With r2SCAN, we obtain for W6RuC7 [P-6m2] a mass that the first step takes up as Ni of 109.4 %.

With r2SCAN, we obtain for SrLa5Al5MoO18 [P4mm] a mass that the first step takes up as Ni of 6.8 %.